crystal  space group  case  functional  remark  most positive stable charge state [e]  lower end of the stable charge-state range [e]
tetragonal BaTiO3  P4mm  Ru on Ti's site  r²SCAN with HSE06 band edges  the perfect host is probably unstable at 0 K; a further charge may be stable  4  -2